crystal	symmetry	case	functional	remark	result
elemental ruthenium	P63/mmc	Rh substituting for Ru at the I2 intrinsic stacking fault on (0001)	DFT (r2SCAN)	not checked against measurements	segregation energy at the site closest to the fault plane (negative = bound) -0.162 eV
cadmium(II) telluride	F-43m	Se replacing Te at the coherent twin interface with (111) twin plane, rotational twin, charge state 0	DFT (r2SCAN)	not checked against measurements	segregation energy at the site closest to the fault plane (negative = bound) -0.002 eV; change in fault energy per 1% of sites, estimated for a dilute random solid solution 0.0 mJ/m²
indium mononitride	P63mc	O substituting for N at the I2 intrinsic stacking fault on (0001), net charge +1 e	DFT (r2SCAN)	not checked against measurements	dopant segregation energy at the site closest to the fault plane, taken from the side of the polar fault with the lower dopant energy, negative values meaning segregation is favored 0.086 eV; dopant segregation energy at the most favorable site near the fault, taken from the side of the polar fault with the lower dopant energy, negative values meaning segregation is favored 0.000 eV
substitutional C on one Si site 1.5 Å below the Si-terminated CoSi2(111) surface	-	-	rev-vdW-DF2	this method missed its lab check on pure metals; the thin clean slab is slightly more stable with its upper planes slid; a whole plane shifted sideways, so it may depend on the slab's size; reference state: a whole plane shifted sideways, so it may depend on the slab's size	seg. energy (ref. like site at depth 6.1 Å, negative favors this site) -0.10 eV
substitutional O at the Co site 3.0 Å below the Co/Si-terminated CoSi(100) surface	-	structural relaxation displaces oxygen from the site	RPBE on rescaled rev-vdW-DF2 geometries	the same calculation in rev-vdW-DF2 missed its lab check on pure metals; run without spin, though it may be magnetic	seg. energy (ref. like site at depth 4.3 Å, negative favors this site) -0.39 eV
iridium	Fm-3m	Fe replacing Ir at the coherent twin interface with (111) twin plane	PBEsol on r2SCAN geometries	not checked against measurements	segregation energy at the site closest to the fault plane (negative = bound) -0.135 eV
GaAs	F-43m	Ti on Ga's site at the extrinsic stacking fault on (111), charge +1	HSE06 on r2SCAN geometries (VASP)	not checked against measurements; uncertain by about 0.005 eV from the potential step across the fault	dopant segregation energy at the site closest to the fault plane, taken from the side of the polar fault with the lower dopant energy, negative values meaning segregation is favored -0.046 eV; dopant segregation energy at the most favorable site near the fault, taken from the side of the polar fault with the lower dopant energy, negative values meaning segregation is favored -0.064 eV
elemental rhodium	Fm-3m	S replacing Rh at the coherent twin interface with (111) twin plane	PBEsol on r2SCAN geometries	not checked against measurements; a lower structure may be missing	segregation energy at the site closest to the fault plane (negative = bound) -0.104 eV